First-principles data

| Formula | Space group | Functional | Remark | Energy of mixing from HfTi3O8 and HfZr3O8 in the C222 structure [meV/atom] |
|---|---|---|---|---|
| HfZrTi2O8 | C222 | HSE06 | doubtful: it includes the strain energy of another functional's geometry | 19.01 |